Calculated properties

AgPdCa2 [Fm-3m, no. 225] was studied in r2SCAN, where its calcium 3d density of states at the Fermi energy per eV per calcium atom equals 0.49, its palladium 4d density of states at the Fermi energy per eV per palladium atom equals 0.087 and its silver 4d density of states at the Fermi energy per eV per silver atom equals 0.019.